Simulation summary

r²SCAN+rVV10 gives hexagonal BiAgBa (P-6m2) a solar energy absorption of an opaque layer of 58 %, a visible transmittance T_vis at a film thickness of 10 nm of 28 %, an energy width ΔE of the hyperbolic window of 0.00 eV and an interband ε_2 averaged over 800–2500 nm of 5.9. r²SCAN+rVV10 predicts that tetragonal Ta2S8At (I422) has a solar energy absorption of an opaque layer of 66 %, a visible transmittance T_vis at a film thickness of 10 nm of 40 %, an energy width ΔE of the hyperbolic window of 0.96 eV and an interband ε_2 averaged over 800–2500 nm of 2.7. r2SCAN gives Ag2Se (P212121) a solar energy absorption of an opaque layer of 64 %, a visible transmittance T_vis at a film thickness of 10 nm of 34 %, an energy width ΔE of the hyperbolic window of 0.00 eV and an interband ε_2 averaged over 800–2500 nm of 3.7. r²SCAN+rVV10 gives monoclinic Ba2GeSb2 (C2/m) a solar energy absorption of an opaque layer of 58 %, a visible transmittance T_vis at a film thickness of 10 nm of 29 %, an energy width ΔE of the hyperbolic window of 0.00 eV and an interband ε_2 averaged over 800–2500 nm of 8.8. r2SCAN predicts that orthorhombic Rh5Ti2As (Pbam) has a solar energy absorption of an opaque layer of 42 %, a visible transmittance T_vis at a film thickness of 10 nm of 12 %, an energy width ΔE of the hyperbolic window of 0.00 eV and an interband ε_2 averaged over 800–2500 nm of 39. r²SCAN+rVV10 gives monoclinic Bi2AgBa2 (C2/m) a solar energy absorption of an opaque layer of 58 %, a visible transmittance T_vis at a film thickness of 10 nm of 28 %, an energy width ΔE of the hyperbolic window of 0.00 eV and an interband ε_2 averaged over 800–2500 nm of 6.6. r²SCAN+rVV10 predicts that Ag2CuSbSe4 (I-42m) has a solar energy absorption of an opaque layer of 70 %, a visible transmittance T_vis at a film thickness of 10 nm of 63 %, an energy width ΔE of the hyperbolic window of 0.00 eV and an interband ε_2 averaged over 800–2500 nm of 11. r2SCAN predicts that cubic IrNiNbMg (F-43m) has a solar energy absorption of an opaque layer of 44 %, a visible transmittance T_vis at a film thickness of 10 nm of 20 % and an interband ε_2 averaged over 800–2500 nm of 49. r2SCAN gives tetragonal Sn2MgCaBa (I-4m2) a solar energy absorption of an opaque layer of 54 %, a visible transmittance T_vis at a film thickness of 10 nm of 27 %, an energy width ΔE of the hyperbolic window of 0.00 eV and an interband ε_2 averaged over 800–2500 nm of 15. r2SCAN gives Ag2BiSbSe4 (I-4m2) a solar energy absorption of an opaque layer of 43 %, a visible transmittance T_vis at a film thickness of 10 nm of 19 %, an energy width ΔE of the hyperbolic window of 0.00 eV and an interband ε_2 averaged over 800–2500 nm of 31. r2SCAN predicts that tetragonal SnCdLaH (P4/nmm) has a solar energy absorption of an opaque layer of 46 %, a visible transmittance T_vis at a film thickness of 10 nm of 16 %, an energy width ΔE of the hyperbolic window of 0.00 eV and an interband ε_2 averaged over 800–2500 nm of 25. r²SCAN+rVV10 predicts that hexagonal MoVSe2S2 (P-6m2) has a solar energy absorption of an opaque layer of 62 %, a visible transmittance T_vis at a film thickness of 10 nm of 31 %, an energy width ΔE of the hyperbolic window of 0.00 eV and an interband ε_2 averaged over 800–2500 nm of 2.3.